Calculated properties

formula  space group  method  mean plasma frequency ωp,∥ parallel to the layers [eV]
YCCl  C2/m  r2SCAN+rVV10  4.84
Ti2NCl2  P-3m1  r2SCAN+rVV10  4.37